Computed values

r2SCAN+rVV10 predicts that AlLiS2 in R-3m has a density of 2.59 g/cm³, an energy above competing phases of 48 meV/atom and a cohesive energy of 4.30 eV/atom.

DFT (r2SCAN) predicts that BiK3O in P1 has a density of 3.39 g/cm³, an energy above competing phases of 33 meV/atom and a cohesive energy of 2.49 eV/atom.